DFT results

| formula | symmetry | theory | heat of formation [eV/atom] |
|---|---|---|---|
| Sc2Zr3Zn2 | R3m | GGA-PBEsol | -0.2 |